Calculated properties

Formula; Symmetry; Case; Functional; Remark; Result
the aqueous oxidation of the Si-H bond of Si(SiH3)(CH3)(OH)-H (a cluster model of silicon with carbon) by H2O2; -; 3 further explicit waters, etchant at 1 mol/L, an alternative to the lowest path found, one-step oxidation; DLPNO-CCSD(T)/CBS//B3LYP-D4 plus ωB97M-V/SMD solvation; this method missed its lab check; Gibbs energy barrier at 25 °C (largest rise from the reactants or any minimum reached first) 138.2 kJ/mol
B4C (boron carbide); Cm; Zn interstitial (Zn_i); DD-RSH-CAM; -; "distance from the Zn atom to its nearest neighbour, B (charge +2) 2.01 Å; distance from the Zn atom to its nearest neighbour, B (charge 0) 1.95 Å; distance from the Zn atom to its nearest neighbour, B (charge -2) 1.96 Å"
gas-phase dissociative electron attachment e⁻ + CoCp → Co + Cp⁻; -; -; ωB97M-V//ωB97X-D3(BJ); "not checked against measurements; unsure, as CCSD(T) disagrees"; thermochemical threshold energy at 0 K 1.29 eV
gas-phase reaction BiH2(iPr) → BiH2 + iPr; -; -; a collision-limit estimate on ωB97M(2)//PBE0-D3(BJ); not checked against measurements; "log10 of an upper bound on the high-pressure rate constant in s⁻¹ (200 °C) -1.7; log10 of an upper bound on the high-pressure rate constant in s⁻¹ (300 °C) 1.9; log10 of an upper bound on the high-pressure rate constant in s⁻¹ (400 °C) 4.3"
amorphous In-Ga mixed oxide with a molar In-to-Ga ratio of 1:2; -; "O atom (neighbours Ga at 1.85 Å (which has 4 O), Ga at 1.87 Å (4 O), Ga at 1.91 Å (4 O); 2.35 Å from the defect) at an O vacancy (charge +2; the missing O was bonded to 4 Ga; nearest metals Ga at 2.1 Å, Ga at 2.1 Å, Ga at 2.1 Å, Ga at 2.2 Å and Ga at 3.3 Å)"; HSE06 on r2SCAN geometries; "such values missed their lab check; a learned potential made the glass"; "quadrupole coupling C_Q of ¹⁷O 6.80 MHz; field-gradient asymmetry η 0.36"
zincblende aluminum arsenide; -; C-H pair (C_As–H_i), ground-state structure at each charge state q; HSE06; not checked against measurements; "lowest principal value of the elastic dipole (positive if it expands the crystal) (charge 0) -8.9 eV; middle principal value of the elastic dipole (positive if it expands the crystal) (charge 0) -8.9 eV; highest principal value of the elastic dipole (positive if it expands the crystal) (charge 0) -1.4 eV"
amorphous TiO2 with 4.1 OH per nm²; -; reaction butanal → C4H7O* + H* (as an enolate), 1.46 nm² cell; rev-vdW-DF2//r2SCAN+rVV10; "not checked against measurements; one patch of a glass that a learned potential made"; reaction energy (from the separated reactants to the adsorbed products, with the surface annealed) -0.52 eV
single I dopant replacing a host atom 2.3 Å under the Pt(111) surface; -; -; BEEF-vdW on rescaled rev-vdW-DF2 geometries; the same calculation in rev-vdW-DF2 missed its lab check on pure metals; "substitution energy (I taken from gaseous HI minus ½ H2, Pt returned to solid Pt) 1.58 eV; segregation energy (from the like site 4.6 Å deep, negative if this site is favored) -0.46 eV"
α-quartz silicon dioxide; P3221; F-F pair (F_O–F_O), charge +1, spin 1/2, about C1 symmetry, nucleus: F with 2 Si at 1.68 to 1.86 Å, part of the defect, 4.56 Å from the atom with the most spin; r2SCAN on HSE06 geometries; this charge is never the stable one; net spin on the atom (in its Voronoi cell) 0.001 electrons
oxygen vacancy near the a-Al2O3/a-InGaZn4O7 interface; -; 0.7 Å into the amorphous Al2O3 from interface 1, total charge +2, reaction: H in the O vacancy + H on a nearby anion → the vacancy + H2; r2SCAN + transition-state theory with a kT/h prefactor; "one path at one site in one model; not checked against measurements"; "log10 of the zero-point-corrected reverse rate per second (at 125 °C) 3.9; log10 of the zero-point-corrected reverse rate per second (at 400 °C) 7.8"
pair of neutral Co and Zr atoms in vacuum; -; lowest of the calculated electronic states; scalar-relativistic r2SCAN; -; "energy of the next electron configuration found above the lowest (0.45 Å apart) 0.70 eV; energy of the next electron configuration found above the lowest (0.5 Å apart) 0.78 eV; energy of the next electron configuration found above the lowest (0.6 Å apart) 0.20 eV; energy of the next electron configuration found above the lowest (0.7 Å apart) 0.35 eV; energy of the next electron configuration found above the lowest (0.8 Å apart) 0.34 eV; energy of the next electron configuration found above the lowest (0.9 Å apart) 0.37 eV"
AlMe2Cl adsorbed on Ru(0001), with a full layer of H in fcc hollows; -; 0.99 intact molecules per nm²; r2SCAN+rVV10; not checked against measurements; adsorption energy (against half a free [AlMe2Cl]2 molecule) 0.11 eV
SiFI2_ads → SiFI_ads + I_ads on silicon-terminated TiSi2(111) with the C54 structure; -; -; rev-vdW-DF2; not checked against measurements; reaction energy (each species adsorbed separately) -0.12 eV
gas-phase dissociation MoO2(acac)⁻ → MoO2⁻ + acac; -; acac: acetylacetonato; ωB97M-V//ωB97X-D3(BJ); "not checked against measurements; a ground state's spin is unsure"; dissociation energy at 0 K 4.44 eV
gas-phase dissociation HfCl(NMe2)2 → Hf(NMe2)2 + Cl; -; -; ωB97M-V//ωB97X-D3(BJ); not checked against measurements; bond dissociation energy at 0 K 5.14 eV
solid Ti(C5H5)2(CH3Se)2 (CH3Se has SMILES C[Se-]); -; molecular crystal, P41212, Z = 4 (primitive cell); r2SCAN-D4//rev-vdW-DF2; the same calculation in rev-vdW-DF2 missed its lab check on differences between like compounds; "static sublimation energy (no vibrations) 110.9 kJ/mol; sublimation enthalpy at 298 K 106.5 kJ/mol; D4 dispersion part of the static sublimation energy 63.5 kJ/mol"